Simulation summary

## Si2CN4 (space group Aea2), Na_Si
DD-RSH-CAM results
(3-/2-) charge transition level above the VBM: 3.62 eV
(3-/2-) charge transition level below the CBM: 3.84 eV

## α-AlF3(01-12) at its fivefold site, ligand transfer F* + HI → I* + HF, which hands I to a top Al atom (originally bonded to 5 F), 1.92 nm² cell
rev-vdW-DF2//r2SCAN+rVV10 results
remark: not checked against measurements
adsorption energy before reaction (negative if bound): -0.70 eV
net reaction energy including product desorption, relative to the separated reactants: 0.54 eV

## TaN (space group P-62m), diffusion of interstitial Cu
PBEsol on r2SCAN geometries results
remark: not checked against measurements; may not be converged with the cell's size
solution energy at the highest saddle point, relative to bulk Cu: 9.00 eV

## transition state for O penetration into the Ru(10-10) surface, O loading 14.4 atoms/nm² (10 per cell), one atom—the most weakly bound—between its preferred sites ≤ 2.15 Å and 2.15–4.3 Å deep, rest of the layer on the surface
rev-vdW-DF2 results
ν_⊥(O) (lower of two modes perpendicular to the path, fixed host): 611 cm⁻¹
higher frequency of the two O modes orthogonal to the reaction coordinate in a rigid host: 734 cm⁻¹

## reaction Ni(CH2CHCH2)(Cp)* → Ni(Cp)* + CH2CHCH2* on Si-terminated NiSi2(111) precovered with 5.2 CH3 per nm², periodic surface cell of 1.15 square nanometres
RPBE//rev-vdW-DF2 results
remark: DFT didn't follow the whole path
transition-state energy relative to the gas-phase reactant: 1.71 eV
difference in gas-referenced transition-state energy between the covered and clean surfaces (covered − clean): 1.89 eV

## amorphous InGaO_x (In/Ga = 2/1), In atom (bonded to 5 O at 2.05 to 2.21 Å), defect-free, melt-quenched sample 7
HSE06 on r2SCAN geometries results
remark: such values missed their lab check, which had only other elements; a learned potential made the glass
¹¹⁵In C_Q: 190 MHz

## normal Si-Si linkage near the interface of Si-lattice-matched strained Si0.5Ge0.5(001) with SiO2, 1.6 Å into the Si0.5Ge0.5 from interface 1, total charge 0, reaction: Si-Si + HCl → Si-Cl + H-Si
r2SCAN meta-GGA results
remark: one path at one site in one model; more than one step, with one saddle converged; not checked against measurements
forward activation energy: 1.34 eV
E_a,rev: 0.83 eV

## hydroxylated wurtzite ZnO(0001), with 5.6 bridging OH per nm², surface O atom (bonded to 2 Zn, and to Ga of the adsorbate; 0.1 Å above the adsorbate-free surface's top heavy atom) beside the adsorbed product of the step O-H* + O-GaMe2* → (O)2GaMe* + CH4 (earlier: GaMe3 binds at O-H and loses Me as CH4), coverage 0.92 per nm²
PBEsol ΔSCF on r2SCAN+rVV10 geometries results
remark: its lab check passed, but had no case like this; the slab has an unscreened polarization field; the slab's own field lowers the top's lines by roughly 0.2 eV against the substrate's; the product may have lower forms
O 1s binding energy (referenced to the vacuum level of the adsorbate-free surface, calibrated to one measured line): 532.68 eV
O 1s chemical shift referenced to the substrate's own O 1s line: -0.84 eV

## NbB2 (space group P6/mmm), Cl migration by the interstitial mechanism, at the highest saddle for diffusion in three dimensions, Cl next to 2 B and 2 Nb
r2SCAN meta-GGA results
remark: the real crystal is probably full of vacancies, unlike this ideal one
lower local-mode energy ħω_⊥ of chlorine transverse to the path (frozen host): 63 meV
vibrational quantum of Cl for the higher of two modes orthogonal to the reaction coordinate (rigid host): 65 meV

## fluorinated monoclinic HfO2(-111) surface (18.3 F/nm²), surface Hf atom (bonded to 4 F and 4 O; 2.2 Å below the adsorbate-free surface's top heavy atom) beside intact adsorbed ClF3, adsorption density 0.76 nm⁻²
r2SCAN ΔSCF on r2SCAN+rVV10 geometries results
remark: its lab check passed, but had no case like this; the surface is metastable, as it has a lower form; partly dissociated, with a bond stretched by over 18%; its calibration, in a metal, may not carry over; a bond of the surface opens; less sure for a transition metal in a compound
Hf 4f7/2 binding energy (referenced to the vacuum level of the adsorbate-free surface, calibrated to one measured line): 24.77 eV

## a-InGaZnO (In:Ga:Zn = 5:1:6), O atom (bonded to 3 In; 3.27 Å from the defect) at interstitial H (charge +1; as a hydroxyl; nearest metals Zn at 2.4 Å, Zn at 2.4 Å, In at 2.6 Å, Ga at 2.7 Å and In at 2.9 Å)
r2SCAN meta-GGA results
remark: such values missed their lab check; a learned potential made the glass
C_Q(¹⁷O): 4.79 MHz
η (EFG): 0.76

## an extra Bi atom in amorphous Ta4N5, relaxed from the largest voids, mean over sites
r2SCAN meta-GGA results
remark: a learned potential made the glass
electrons lost by Bi at the lowest-barrier hop's transition state (Bader analysis): 0.24 e
atomic volume of Bi from Bader analysis, saddle point of the easiest hop: 25.7 Å³
local moment on the Bi atom at the top of the lowest migration barrier: 0 μ_B
Bi nearest-neighbor distance in the transition state of the easiest hop: 2.42 Å

## TiAl3 (space group I4/mmm), I trapped at a vacancy of Al, most favorable of the nonequivalent Al sites, I surrounded by 4 Ti and 8 Al, counting the cost of creating the vacancy, I supplied by HI with H2 evolution, Al chemical potential from its elemental phase
r2SCAN meta-GGA results
remark: not checked against measurements
E_sol (no ZPE): 2.33 eV
zero-point-corrected energy of solution ΔE_sol: 2.34 eV

## reaction AlH(Cp)* → AlH* + (Cp)* on Al/Cu-terminated η2-CuAl(001) (axes b < c < a)
harmonic transition-state theory on rev-vdW-DF2 results
remark: this method missed its lab check on barriers
log10(k_1/s⁻¹), forward step, T = 200 °C: 9.4
log10(k_1/s⁻¹), forward step, T = 300 °C: 9.9
log10(k_1/s⁻¹), forward step, T = 400 °C: 10.2
base-10 logarithm of the per-site reverse rate constant in s⁻¹ at 300 °C and unit coverages: 7.2

## α-cristobalite SiO2(101) slab bearing 4.9 single silanols (≡Si-OH) per square nanometer of surface, band of the Si-O stretch of O bonded to Mg and Si (the lower in wavenumber of 2 such; one mode per cell) at the reacting site before the step Mg-O-H* + Hf(NMe2)4 → Mg-O-Hf(NMe2)3* + HNMe2 (earlier: MgCp2 binds at O-H and loses Cp as CpH, then H2O replaces the grafted group's Cp with OH, releasing CpH), slab model with a cell area of 1.6 nm²
DFT (PBEsol) results
remark: such values missed their lab check in r2SCAN+rVV10; other bonds also changed, which the equation doesn't show
ν̃_harm: 1028 cm⁻¹

## partially Cl-substituted Ge(111):H (one H per top Ge atom, 2.4 H nm⁻² exchanged for Cl), reaction H(surface) + 1/2 Cl2(g) → Cl(surface) + 1/2 H2(g), in-plane supercell area: 1.25 nm2
r2SCAN+rVV10 results
remark: this method missed its lab check on metals
ΔE_r averaged over coverage from 0 to this value: -1.69 eV

## clean (100) surface of copper, one impact of a neutral 25 eV Ar atom, normally incident on a substrate at 0 K, aimed 0.1 Å off the outermost copper atom, along a line 0.10 Å from top-layer copper and 1.69 Å from copper 1.8 Å beneath the top
PBEsol on r2SCAN geometries results
remark: not checked against measurements; one trajectory, not a mean; too near zero to tell its sign
net impact-induced energy change after slab relaxation, counting departed species at rest and taking the unimpacted slab plus free projectile as zero: 0.17 eV

## Pd2Al3 (space group P-3m1), free-standing 0.98 nm diameter [2-1-10] nanowire, 20 atoms per repeat, as Al12Pd8
r2SCAN meta-GGA results
N(E_F): 0.322 states/(eV atom)

## RuCp2 adsorbed on bare C54-TiSi2(001), non-dissociative adsorption, θ = 0.64 nm⁻²
r2SCAN+rVV10 results
remark: partly dissociated, with a bond stretched by over 18%; the thin slab distorts; the surface is metastable, as it has a lower form; a bond of the surface opens
E_def(surface): 0.63 eV
E_def(adsorbate): 8.46 eV
interaction energy of adsorbate and substrate frozen in their adsorbed geometries: -11.67 eV
non-local dispersion part of the adsorption energy: -0.80 eV

## clean In0.5Ga0.5As(110) surface, etch step *Ga + *AsH2 + HBr(g) → *Ga-Br + AsH3(g) (HBr turning AsH2 into AsH3, with its Br going to Ga; once the site has reacted with 2 HBr), lateral cell size: 1.46 nm²
r2SCAN+rVV10 results
remark: the alloy is an ordered stand-in; charges from the smooth valence density
AIM atomic charge of the reacting As at the TS geometry: 0.30 e
AIM atomic charge of the reacting In at the TS geometry: 0.73 e
AIM atomic charge of the reacting Br at the TS geometry: -0.37 e
AIM atomic charge of the reacting H at the TS geometry: 0.15 e

## ZrB2 (space group P6/mmm), AlB2 structure, under uniaxial tensile stress along [0001]
r2SCAN meta-GGA results
true tensile stress at 1% strain: 3.88 GPa
true tensile stress at 2.5% strain: 9.45 GPa
true tensile stress at 5% strain: 18.0 GPa
true tensile stress at 7.5% strain: 25.5 GPa
true tensile stress at 10% strain: 32.0 GPa
true tensile stress at 12.5% strain: 37.4 GPa

## the Si vacancy on Si-terminated C11b MoSi2(001), ideal cut, lowest-energy termination
RPBE results
remark: the same calculation in r2SCAN missed its lab check on pure metals' adatoms; this ideal face wouldn't be stable in equilibrium
activation energy for migration: 1.07 eV

## wurtzite GaN (space group P63mc), Si on Ga's site next to interstitial N, in its lowest form at each charge
HSE06 hybrid DFT results
remark: not checked against measurements
lowest principal elastic dipole moment at charge 0 (positive sign: defect expands the lattice): 2.8 eV
intermediate eigenvalue of the elastic dipole tensor in charge state 0 (positive for lattice expansion): 6.5 eV
largest eigenvalue of the defect force-dipole tensor at charge 0 (positive when the defect expands the lattice): 15.3 eV

## the reaction HCOO* → CO2* + H* on Rh(100)
harmonic transition-state theory on rev-vdW-DF2 results
remark: this method missed its lab check on barriers
log10(k_1/s⁻¹), forward step, T = 200 °C: 7.5
log10(k_1/s⁻¹), forward step, T = 300 °C: 8.4
log10(k_1/s⁻¹), forward step, T = 400 °C: 9.0
base-10 logarithm of the per-site reverse rate constant in s⁻¹ at 300 °C and unit coverages: 7.5